Q: What does a hydrogen-like model (on r2SCAN's band mass) give for interstitial Be in rock-salt ZnO [Fm-3m] (remark: a hydrogen-like estimate)?
A: The depth of the donor charge transition level from the CBM is 0.01 eV and the deepest defect transition level, from the nearer of the VBM and CBM is 0.02 eV.

Q: What does r2SCAN, against HSE06's band edges give for interstitial Cl in triclinic WO3 [P-1]?
A: The depth of the donor charge transition level from the CBM is 0.60 eV, the energy of the defect's acceptor level (E$_{VBM}$ = 0) is 2.37 eV and the deepest defect transition level, from the nearer of the VBM and CBM is 1.31 eV.